Computed values

| Compound | Case | Method | Remark | Charge state of lowest formation energy for EF from Ev to Ec of monolayer MoS2 [e] |
|---|---|---|---|---|
| interstitial H near the interface of amorphous HfO2 on monolayer MoS2 | 0.5 Å into the amorphous HfO2 from interface 2, bonded to 1 O at charge +1, bonded to 1 S at charge -1 | HISS | one site in one model; shallow levels aren't counted | 1 |